Crystal & Symmetry & System & Method & Remark & Smallest-magnitude principal value of the ²⁵Mg hyperfine tensor [MHz] & Principal value of A(²⁵Mg) with the second-largest magnitude [MHz] & Largest-magnitude principal value of the ²⁵Mg hyperfine tensor [MHz] \\
\hline
4H-carborundum & P63mc & (As_{Si} + Mg_{Si}) complex, 4H polytype, charge +1, spin 1, on the hexagonal site of Si and the quasi-cubic site of Si, about Cs symmetry, nucleus: Mg with 4 C at 2.07 to 2.13 Å, part of the defect, 2.13 Å from the atom with the most spin & hybrid DFT (HSE06) & the isotropic part lacks core polarization & 6.90 & 7.28 & 12.6 \\
MgO & Fm-3m & B on Mg's site next to Ga on Mg's site, charge +1, spin 1/2, about Cs symmetry, nucleus: Mg with 6 O at 2.04 to 2.12 Å and 1 B at 2.53 Å, 2.53 Å from the atom with the most spin & hybrid DFT (HSE06) & this charge is never the stable one; the isotropic part lacks core polarization & -3.72 & -3.78 & -4.20 \\
corundum (aluminum(III) oxide) & - & (Mg_{Al} + Y_{Al}) complex, charge +2, spin 3/2, about C1 symmetry, nucleus: Mg with 5 O at 1.89 to 2.41 Å, part of the defect, 2.52 Å from the atom with the most spin & hybrid DFT (HSE06) & the isotropic part lacks core polarization & 1.43 & 1.58 & 1.63 \\